Crystal; Space group; System; Functional; Volume [Å³ per atom]
orthorhombic Fe-Co compound Fe₃Co₂; Fmmm; ε_biax = +1.5% in the (001) plane; GGA-PBEsol; 11.1